At the PBEsol level, the band of the Si-O stretch of OH bonded to Si (the lower in wavenumber of 2 such; 2 modes per cell) at the reacting site after the step O-H* + SiMe3(OEt) → O-SiMe2(OEt)* + CH4 on amorphous SiO2 with 4.1 OH per nm² (1.5 nm² cell) (remark: not checked against measurements; one small patch, and a learned potential made the glass; the product may have lower forms) shows an IR intensity per cell with the field normal to the surface of 19 km/mol.